First-principles data

Within transition-state theory on optB88-vdW//r2SCAN+rVV10 (no better than guessing on published processes), the initial uptake of tris(dimethylamino)silane after the inhibitor (dimethylamino)trimethylsilane (100 Pa; a layer with a one-molecule gap in each cell wherever it stays) on clean W(110) vs. a-Si3N4 bearing 4.3 NH2/nm² and 4.3 NH/nm² (P_prec = 10 Pa) (remark: r2SCAN+rVV10 missed its lab check on sticking probabilities; first steps on ideal surfaces, not a film's selectivity; one patch of a glass that a learned potential made; the reference surface relaxed to a lower form; the slab has a lower form; this approach missed its lab check on selectivity; uptake on W(110) is rough) is found to have a log10 of the relative uptake rate on W(110) versus Si3N4 at 150 °C of 10.6, a log10 of the relative uptake rate on W(110) versus Si3N4 at 250 °C of 9.9 and a log10 of the relative uptake rate on W(110) versus Si3N4 at 350 °C of 9.3.